Computed values

crystal & symmetry & system & theory & result \\
\hline
W31Mo & Fm-3m & - & r²SCAN & calculated VBM–CBM gap 0.00 eV \\
cubic HfOsSb & F4̄3m & - & r²SCAN & bulk modulus 166 GPa \\
tetragonal Ba₂Zr₅O₉ & P4/mmm & - & r²SCAN & formation enthalpy -3.22 eV atom⁻¹ \\
tetragonal Hf₂TiN₃ & I4/mmm & (1 1 0) face, slab: large & r²SCAN & meta-GGA (r2SCAN) adsorption energy for *F -2.739 eV \\